Computed values

* H₂* → 2 H* on H-precovered Rh(211) (15.0 H/nm²), 1.07 nm² of surface per periodic cell: r²SCAN+rVV10//rev-vdW-DF2 (remark: the same calculation in rev-vdW-DF2 missed its lab check on clean surfaces' barriers; getting through the layer probably has a higher barrier; the slab's lower magnetic state isn't used; the top lies below the separated reactants or products) reverse activation energy relative to the separately adsorbed products 0.68 eV, transition-state level on the energy profile, with the gas-phase reactant as zero -0.30 eV
* elementary step H₂* → 2H* on Ru(10-15) in the presence of 5.9 C₂H₅* per nm², 1.35 nm² of surface per periodic cell: optB88-vdW//rev-vdW-DF2 (remark: the same calculation in rev-vdW-DF2 missed its lab check on clean surfaces' barriers; the layer rearranges into a lower form than its reference; the barrier may be too high, as the path starts above the reactants' lowest state; counts from the reactant's rearranged layer; the top may be too high, as its layer is in a higher form than the reactant's; the search may have missed a lower arrangement of the layer) reverse activation energy relative to the separately adsorbed products 1.40 eV
* dissociation of adsorbed Si₂H₆ into 2 adsorbed SiH₃ on Mo(110) at a F precoverage of 10.7 nm⁻², 1.12 nm² of surface per periodic cell: RPBE//rev-vdW-DF2 (remark: the layer rearranges into a higher form than its reference, and a lower one may exist; an adsorbed state may be short-lived; the layer has a lower arrangement that the search missed; only an estimate, as no saddle converged; further bonds break past the saddle) reverse activation energy relative to the separately adsorbed products 3.72 eV